First-principles data

crystal; space group; theory; thermal expansion along c at 300 K by a learned potential [10⁻⁶/K]
calcite-type aluminum orthoborate; R-3c; a learned potential, quasi-harmonic to first order, on a structure that the potential relaxed and DFT didn't; 8.9
chalcopyrite copper aluminum sulfide; I-42d; a learned potential, quasi-harmonic to first order, on a structure that the potential relaxed and DFT didn't; 2.6